* In3Ga2Te5 (space group No. 12), antimony incorporated on the indium sublattice (site 1 of 2), Sb doping level: 11.1%: DFT (LDA) density of states within about 0.4 eV of the Fermi level 0.409 states/eV per atom
* PrTeCl (space group P4/nmm), (100) surface, 6.6 Å film: PBEsol+SOC net magnetic moment 0.66 μB/atom
* RbKSb2S4(100) slab (space group No. 5), 11.4-Å-thick slab: DFT (PBEsol) ionization energy 4.78 eV
* Ti3RuPd4 (space group No. 123), neutral titanium-site vacancy (14-fold site), 32-atom host supercell: DFT (r2SCAN) mean outward shift of the defect site's first shell of neighbours -0.051 Å, largest shift of a host atom 0.254 Å
* IrGaGe2 (space group Cmcm), (110) surface, 10.7 Å film: r2SCAN+SOC surface energy 1.23 J/m2
* YSc2Pd4In(10-10) slab (space group No. 166), 6.7-Å-thick slab: hybrid DFT (HSE06) calculated band gap 0.00 eV
* YNi4Ga2Al(11-20) slab (space group No. 166), 10.0-Å-thick slab: hybrid DFT (HSE06) work function 4.32 eV
* BaPd5 (space group No. 191), strontium incorporated on the barium sublattice, site fraction 1/6: hybrid DFT (HSE06) substitution energy 0.00 eV
* Heusler Ni2MnSn(110) slab, 4.2-Å-thick slab: DFT (r2SCAN) density of states within about 0.2 eV of the Fermi level 0.615 states/eV per atom, spin polarisation near the Fermi level -3.72 %, largest spin moment on one atom 4.029 μB
* IrRhAl4, thin film exposing the (010) face, ca. 7 Å thick, in the ordered crystal's own setting: HISS calculated band gap 0.00 eV
* Sc3As2Se (space group No. 15): hybrid DFT (HSE06) density of states within about 0.4 eV of the Fermi level 0.262 states/eV per atom
* perovskite SrIrO3 (space group Pnma), (100) surface, 11.2 Å film: MS-B86bl (remark: doubtful: the cells may differ in a second way, such as a distortion that only some of them made, so their differences needn't come from the stated change) density of states within about 0.2 eV of the Fermi level 0.712 states/eV per atom
* ZnAlAsSe (space group R3m), Sb substituting for Se, 1 in 7: PBE0 (remark: doubtful: a missing or small moment may come from starting with too little spin, or none) calculated widest gap near the Fermi level 2.429 eV, net spin moment of the cell 0.000 μB, largest spin moment on one atom 0.000 μB
* rhombohedral Ba2BiTaO6, tungsten incorporated on the barium sublattice, site fraction 1/6: DFT (r2SCAN) substitution energy 7.16 eV
* SnGe8Si3 (space group P3m1), P substituting for Ge (site 1 of 8), 1 in 32: DFT (r2SCAN) (remark: doubtful: the moment doesn't fit the electron count, so bands are partly filled on this k-mesh) net spin moment of the cell 0.555 μB, largest spin moment on one atom 0.045 μB
* Pd8SnSb2 (space group No. 12): PET-MAD-S 1.6 (machine-learned potential) shear modulus (Hill average) 32.31 GPa, Young's modulus (Hill average) 89.48 GPa, Poisson's ratio (Hill average) 0.385, longitudinal speed of sound in a polycrystal 3.975 km/s, transverse speed of sound in a polycrystal 1.720 km/s, elastic Debye temperature 226.0 K
* BaSb2Al2O7 (space group No. 155): DFT (LDA) (remark: doubtful: it includes the strain energy of another functional's geometry) formation energy -2.67 eV/atom
* Au6Cu5In(001) slab (space group No. 10), 19.9-Å-thick slab: DFT (r2SCAN) surface energy 1.23 J/m2
* W3Mo2 (space group Fmmm): SevenNet-l3i5 (machine-learned potential) formation energy -0.03 eV/atom
* YSb4Te7 (space group No. 164), tin incorporated on the antimony sublattice (3-fold site), site fraction 1/12: HSE06+D3(BJ) density of states within about 0.4 eV of the Fermi level 0.335 states/eV per atom
* Rh2ZnIn2 (space group No. 127), neutral zinc-on-indium antisite defect, 30-atom supercell, referenced to the pure elements: DFT (PBEsol) formation energy 0.26 eV
* TiMoSe2Te2 (space group No. 12): vdW-DF density of states within about 0.4 eV of the Fermi level 0.691 states/eV per atom
* CdI2-type SiS2, atomically thin sheet, 1L: HSE06+D3 calculated band gap 2.31 eV
* Ir3Si (space group No. 140), bismuth incorporated on the silicon sublattice, Bi doping level: 25%: DFT (PBEsol) (remark: doubtful: the average over energy may be far from the value at the Fermi level itself, and can even change the other way) density of states within about 0.4 eV of the Fermi level 0.569 states/eV per atom
* Y2NiZn(110) slab (space group No. 225), 7.3-Å-thick slab: DFT (LDA) density of states within about 0.2 eV of the Fermi level 0.885 states/eV per atom
* CaPd4In2(100) slab (space group No. 140), 7.9-Å-thick slab: hybrid DFT (HSE06) calculated band gap 0.00 eV
* CsLiTlBi (space group No. 160), neutral lithium-site vacancy, 32-atom supercell, referenced to the pure elements: DFT (r2SCAN) formation energy 1.20 eV
* GeTe (space group No. 69): r2SCAN+rVV10 density of states within about 0.4 eV of the Fermi level 0.270 states/eV per atom
* Ca2Rh2Sb (space group No. 15): DFT (r2SCAN) shortest distance between two atoms 2.620 Å
* V6CrRu (space group P4/mmm): WC volume 12.7 Å³/atom
* PtAuGa2 (space group No. 26): SevenNet-l3i5 (machine-learned potential) volume 17.6 Å³/atom
* SrMg6In6 (space group No. 12), neutral magnesium-site vacancy (site 2 of 2), 26-atom supercell, referenced to the pure elements: DFT (r2SCAN) formation energy 0.70 eV